DFT results

Task: estimate the rev-vdW-DF2 result for GaYSe3 [No. 160] (remark: doubtful: the gap is so narrow that the bands may be inverted).
Answer: conduction-band effective mass 0.15 m₀

Q: What does TASK give for TiSnS4 [I-4]?
A: The conduction-band effective mass is 0.70 m₀.

Task: estimate the MGGAC result for PtSnO4 [No. 10].
Answer: conduction-band effective mass 0.36 m₀

Task: estimate the PBEsol result for V2HfBaO8 [No. 164].
Answer: conduction-band effective mass 1.13 m₀